Calculated properties

an isolated slab with 6 metal-atom layers built from bulk ferroelectric Pca21 Hf0.5Zr0.5O2 in the (111) orientation (polarization along c, alternating Hf and Zr planes, 1×2 surface cell, 2 × (OH⁻ on +P, H⁺ on −P), 2 Y on Hf sites and 1 O vacancy per 91 Å² cell, dopants in the surface cation layer on the +P side) was studied in r2SCAN+rVV10 (remark: not checked against measurements; includes a lasting rearrangement of the host), where its ECN_av(Y) equals 5.95, its mean yttrium bond length ⟨d⟩ equals 2.309 Å, its average atoms-in-molecules (AIM) charge on yttrium equals 2.27 e, its shortest interatomic distance d(Y–Y) equals 7.26 Å, its shortest Y–V_O distance equals 3.48 Å and its average change in bond vectors far from the dopants equals 0.00 Å.

a free-standing (110) film of 6 cation layers cut from rutile (P42/mnm) TiO2 (2×1 cell, bare, doped with 2 Y for Ti and 1 O vacancy per 38 Å² cell, dopants in the outermost cation layer) was studied in r2SCAN+rVV10 (remark: not checked against measurements; includes a lasting rearrangement of the host), where its ECN_av(Y) equals 6.25, its mean yttrium bond length ⟨d⟩ equals 2.287 Å, its average atoms-in-molecules (AIM) charge on yttrium equals 2.24 e, its shortest interatomic distance d(Y–Y) equals 3.18 Å, its shortest Y–V_O distance equals 1.45 Å and its average change in bond vectors far from the dopants equals 0.03 Å.